Simulation summary

formula; case; method; remark; energy relative to the polar form [meV per 5-atom cell]
single quintuple layer of In2SSe2 in the α-In2Se3 type with S-In-Se-In-Se atomic sheets from the bottom; relative to the fourfold-metal-below polar form, a polar AbBaC stacking on its own relaxed lattice; r2SCAN+rVV10; not checked against measurements; 3.49
single-layer α-In2Se3-structured In2Se2Te with atomic planes Se/In/Te/In/Se from the bottom up; in a form that is polar, but stacked as AbBaC, on its own relaxed lattice; DFT (LDA); "not checked against measurements; rough, as the gap is nearly or fully closed; the gap closes away from the polar form, so it's sensitive to the k-mesh"; 7.29
AlInSSe2 in a single α-In2Se3-type layer with bottom-up stacking Se, Al, S, In, Se; vs. polar structure (tetrahedral metal below), oppositely polarized structure, lattice relaxed separately; r2SCAN+rVV10; not checked against measurements; 336.40